According to DFT (PBEsol), Bi$_{4}$AgNi [P4/mmm] has a V/N of 25.9 A^3/atom.